Simulation summary

Calculations on a tellurium substitutional on iodine in Rb$_3$OI (space group Pm$\bar{3}$m) (1 out of 7) with r2SCAN+D4 yield a M$_{tot}$ per cell of 1 Bohr magnetons and a largest on-site spin moment of 0.217 Bohr magnetons.
Calculations on a neutral iridium-site vacancy (site 1 of 2) in CrIr$_2$Rh (space group I$\bar{4}$m2) (32-atom host supercell) with SCAN+rVV10 (remark: doubtful) yield a M$_{tot}$ per cell of 15.64 Bohr magnetons.